First-principles data

r2SCAN+rVV10 predicts that the reaction O-H* + AlCl3 → O-AlCl2* + HCl (first ligand exchange) on Si(100)-(2×1), with one OH and one H on each dimer, and every OH on the same side of the row (1.18 nm² cell) (remark: its k-points omit Γ, so the gap may be too wide) has a post-reaction slab LUMO (vs. vacuum, any volatile product removed) of -4.31 eV.